{"compound": "gaseous Sc(SMe)3⁻", "system": "doublet, anion of: tris(methanethiolato)scandium", "method": "ωB97X-D3(BJ)", "zero-point energy [eV]": 3.154}
{"compound": "gaseous Co2(CO)8⁻", "system": "doublet, anion of: dicobalt octacarbonyl", "method": "ωB97X-D3(BJ)", "zero-point energy [eV]": 1.766}
{"compound": "gaseous TeCl(NHtBu)", "system": "name: (tert-butylamido)chlorotellurium", "method": "ωB97X-D3(BJ)", "zero-point energy [eV]": 3.820}
{"compound": "gaseous MgCp(SiH3)⁻", "system": "doublet, anion of: (cyclopentadienyl)(silyl)magnesium", "method": "ωB97X-D3(BJ)", "zero-point energy [eV]": 2.889}
{"compound": "gaseous Fe(C2Me2)(CO)4⁻", "system": "doublet, in loosely held pieces, anion of: (2-butyne)tetracarbonyliron", "method": "ωB97X-D3(BJ)", "zero-point energy [eV]": 3.221}
{"compound": "gaseous Te(NH2)(NEt2)⁻", "system": "doublet, anion of: amido(diethylamido)tellurium", "method": "ωB97X-D3(BJ)", "zero-point energy [eV]": 4.398}